* orthorhombic Ti-In compound Ti5In (Cmmm): r2SCAN electrons per atom (filled shells, Ti 3d) 2.9, band centre from the Fermi level (filled shells, Ti 3d) -1.31 eV, electrons per atom (filled shells, In 5s) 1.2, band centre from the Fermi level (filled shells, In 5s) -6.35 eV, electrons per atom (filled shells, In 5p) 2.8, band centre from the Fermi level (filled shells, In 5p) -2.49 eV
* monoclinic C15H18ClNO4S (P2_1): r2SCAN+rVV10 electrons per atom (filled shells, C 2p) 2.7, band centre from the valence band top (filled shells, C 2p) -4.86 eV, electrons per atom (filled shells, H 1s) 0.7, band centre from the valence band top (filled shells, H 1s) -4.99 eV, electrons per atom (filled shells, O 2p) 4.6, band centre from the valence band top (filled shells, O 2p) -3.90 eV
* monoclinic AgAuC4S4O12F12 (C2/c): r2SCAN+rVV10 electrons per atom (filled shells, S 3p) 1.4, band centre from the valence band top (filled shells, S 3p) -7.18 eV, electrons per atom (filled shells, O 2p) 4.8, band centre from the valence band top (filled shells, O 2p) -4.28 eV, electrons per atom (filled shells, F 2p) 5.1, band centre from the valence band top (filled shells, F 2p) -6.33 eV
* Ba4InBi (C2/c): r2SCAN electrons per atom (filled shells, Bi 6s) 1.9, band centre from the Fermi level (filled shells, Bi 6s) -10.41 eV, electrons per atom (filled shells, Bi 6p) 4.9, band centre from the Fermi level (filled shells, Bi 6p) -1.98 eV
* La2Au4Zn3Ge (P-4m2): r2SCAN electrons per atom (filled shells, Zn 3d) 10, band centre from the Fermi level (filled shells, Zn 3d) -7.53 eV, electrons per atom (filled shells, Ge 4s) 1.6, band centre from the Fermi level (filled shells, Ge 4s) -8.84 eV, electrons per atom (filled shells, Ge 4p) 3.2, band centre from the Fermi level (filled shells, Ge 4p) -3.37 eV
* monoclinic La2CuPtO6 (lanthanum copper platinum oxide) (P2_1/m): r2SCAN+U electrons per atom (filled shells, Pt 5d) 7.6, band centre from the valence band top (filled shells, Pt 5d) -3.76 eV, electrons per atom (filled shells, O 2p) 4.9, band centre from the valence band top (filled shells, O 2p) -3.05 eV
* CrRh2Ir (Ama2): r2SCAN electrons per atom (filled shells, Cr 3d) 4.9, band centre from the Fermi level (filled shells, Cr 3d) -2.45 eV, electrons per atom (filled shells, Rh 4d) 8.2, band centre from the Fermi level (filled shells, Rh 4d) -3.26 eV, electrons per atom (filled shells, Ir 5d) 7.8, band centre from the Fermi level (filled shells, Ir 5d) -3.73 eV
* monoclinic CsAsSe3 (P2_1): r2SCAN+rVV10 electrons per atom (filled shells, Cs 5p) 6.0, band centre from the valence band top (filled shells, Cs 5p) -7.81 eV, electrons per atom (filled shells, As 4s) 1.8, band centre from the valence band top (filled shells, As 4s) -10.38 eV, electrons per atom (filled shells, As 4p) 3.0, electrons per atom (filled shells, Se 4p) 4.4
* tetragonal Ru-Hf-In compound Ru2HfIn (P4/mmm): r2SCAN electrons per atom (filled shells, Ru 4d) 7.5, band centre from the Fermi level (filled shells, Ru 4d) -1.82 eV, electrons per atom (filled shells, Hf 5d) 2.8, band centre from the Fermi level (filled shells, Hf 5d) -2.42 eV, electrons per atom (filled shells, In 5s) 1.0, band centre from the Fermi level (filled shells, In 5s) -6.28 eV
* tetragonal Sc-Mg-Au compound Sc2MgAu (P4/mmm): r2SCAN electrons per atom (filled shells, Sc 3d) 2.0, band centre from the Fermi level (filled shells, Sc 3d) -1.62 eV, electrons per atom (filled shells, Au 5d) 9.6, band centre from the Fermi level (filled shells, Au 5d) -5.25 eV
* C2H8Br2Si2 (Pbca): r2SCAN+rVV10 electrons per atom (filled shells, Si 3p) 2.2, electrons per atom (filled shells, C 2p) 3.5, electrons per atom (filled shells, H 1s) 0.9, band centre from the valence band top (filled shells, H 1s) -3.44 eV, electrons per atom (filled shells, Br 4p) 5.4, band centre from the valence band top (filled shells, Br 4p) -1.33 eV
* orthorhombic Pd-Ag-Au compound Pd5AgAu6 (Cmmm): r2SCAN electrons per atom (filled shells, Pd 4d) 9.4, band centre from the Fermi level (filled shells, Pd 4d) -2.01 eV, electrons per atom (filled shells, Ag 4d) 9.9, band centre from the Fermi level (filled shells, Ag 4d) -4.26 eV, electrons per atom (filled shells, Au 5d) 9.7, band centre from the Fermi level (filled shells, Au 5d) -4.04 eV